DFT results

- ZnPb2SnTe4 [#10]: r²SCAN formation energy -0.3 eV per atom
- CuIn3 [Pm-3m]: r²SCAN formation energy 0.2 eV per atom
- Pd4AgGa [#65]: GGA-PBEsol formation energy -0.3 eV per atom
- BaBiSe3 [#2]: GGA-PBEsol formation energy -0.9 eV per atom